Compound & Symmetry & System & Method & Result \\
\hline
Sr4YSe5 & I4/m & Hf substituting for Sr, 1 in 16 & HSE06 & substitution energy 3.51 eV \\
TiVMn2S8 & P-1 & - & PBEsol+DMFT & largest lasting moment of a d shell in the paramagnet 2.934 μB; largest instantaneous moment of a d shell 3.204 μB \\
infinite-layer SrCuO2 & - & Bi_Cu, 1 in every 8 substituted & PET-OMat-S (machine-learned potential) & substitution energy 0.21 eV \\
RaO & Fm-3m & - & r2SCAN & lattice constant a 5.731 Å \\
Al2BAs3 & - & (010) film, about 11 Å thick (on the ordered crystal's own axes), with Sb for the outermost As & mBEEF & work function 4.11 eV \\
Pd2Te3 & P-3m1 & (10-10) surface plane, thickness t = 14.2 Å & PBEsol & work function 4.78 eV \\
PdAu2Al6 & Immm & - & r2SCAN & lattice constant a 4.235 Å; lattice constant b 5.976 Å; lattice constant c 12.66 Å; density 6.861 g/cm³; mean distance to the nearest neighbour 2.557 Å; shortest distance between two atoms 2.537 Å \\
MnSi2 & - & slab model of the (001) surface, around 15 angstroms thick, outermost silicon swapped out for tin & HSEsol & density of states within about 0.2 eV of the Fermi level 0.289 states/eV per atom; spin polarisation near the Fermi level -62.04 %; largest spin moment on one atom 2.758 μB \\
ScMnFe4 & F-43m & - & r2SCAN & density of states within about 0.4 eV of the Fermi level 1.116 states/eV per atom; spin polarisation near the Fermi level -60.45 %; largest spin moment on one atom 3.848 μB \\
Au2CuSn4 & C2/m & (001) surface, 11.7 Å film & HSE06 & calculated band gap 0.00 eV \\
Zn3S2Te & R3m & - & HSE06 & calculated widest gap near the Fermi level 1.325 eV; calculated gap between filled and empty levels 1.325 eV \\
ScPd14Zn & P4/mmm & neutral Pd vacancy (site 2 of 5), 32-atom cell & PBEsol & density of states within about 0.4 eV of the Fermi level 1.080 states/eV per atom \\
MgLaPd2Ge2 & P-3m1 & - & optB86b-vdW & calculated band gap 0.00 eV \\
NiGaO3 & R-3 & (100) surface, 8.2 Å film & HSE03 & ionization energy 8.45 eV \\
Al2NP & Pmc21 & (110) surface plane, thickness t = 15.1 Å & HSE06 & surface energy 0.88 J/m2 \\
Zr3Ti2Al3 & C2 & - & r2SCAN & energy of formation -0.33 eV/atom \\
In5Ga2Sb7 & F222 & Hg_In (site 3 of 3), 1 in every 15 substituted & r2SCAN & substitution energy 0.26 eV \\
ordered WS0.25Te1.75 & P3m1 & - & HSE06 & calculated widest gap near the Fermi level 0.367 eV; calculated gap between filled and empty levels 0.367 eV \\
Ni4Zn & - & slab model of the (110) surface, ≈12-Å-thick layer, film plane {210} in the underlying cubic frame, outermost Ni exchanged for Pt & PBEsol & work function 5.09 eV \\
ordered W0.75Mo0.25C & Imm2 & (100) surface plane, thickness t = 5.8 Å & r2SCAN & mean distance to the nearest neighbour 2.089 Å; distance between the film's outermost nuclei 4.179 Å; shortest distance between two atoms 2.029 Å \\
LaCuIrGe2 & I-4m2 & - & rev-vdW-DF2 & density of states within about 0.2 eV of the Fermi level 0.643 states/eV per atom \\
Zr2TiPt4Si4 & Immm & - & r2SCAN & density of states within about 0.4 eV of the Fermi level 0.335 states/eV per atom; shear modulus (Hill average) 91.75 GPa; Young's modulus (Hill average) 237.9 GPa; energy of mixing from Zr3Pt4Si4 and Ti3Pt4Si4 in the Immm structure 42.93 meV/atom; Poisson's ratio (Hill average) 0.297; longitudinal speed of sound in a polycrystal 5.480 km/s \\
Y2ZnGa3 & P3m1 & neutral Y vacancy (site 1 of 2), 24-atom cell & r2SCAN & mean outward shift of the defect site's first shell of neighbours -0.068 Å; largest shift of a host atom 0.320 Å \\
ordered Hf0.75Zr0.25Se0.75Te1.25 & P3m1 & - & r2SCAN & density of states within about 0.4 eV of the Fermi level 0.158 states/eV per atom \\
SrCuBiS3 & P21/m & (010) surface plane, thickness t = 3.9 Å & vdW-DF2 & electron affinity 3.47 eV \\
Y2AuZn5 & P21/m & neutral Y_Au, 32-atom host supercell & HSE06 & density of states within about 0.4 eV of the Fermi level 0.456 states/eV per atom \\
Sr2AgB2S6 & C2/m & - & TM & volume 21.0 Å³/atom \\
Ta2WMo2 & Fmm2 & neutral Ta vacancy (next to 4 Mo and 4 Ta), 35-atom cell & PBEsol & density of states within about 0.4 eV of the Fermi level 0.674 states/eV per atom \\
CsRbKCdF5 & Imm2 & - & HSE06 & calculated band gap 6.35 eV \\
Mg3Pt12Ag & P4/mmm & neutral Mg_Pt (site 3 of 5), 32-atom cell, chemical potentials of the pure elements & PET-OMAD-S (machine-learned potential) & defect formation energy -0.69 eV \\
SrAu3Zn2 & P6/mmm & Sn_Zn, 1 in every 12 substituted & r2SCAN & density of states within about 0.4 eV of the Fermi level 0.376 states/eV per atom \\
Mg2Cd3HgTe6 & P-4m2 & neutral V_Te (site 2 of 3), 24-atom host supercell & r2SCAN & calculated widest gap near the Fermi level 1.232 eV; calculated gap between filled and empty levels 1.232 eV \\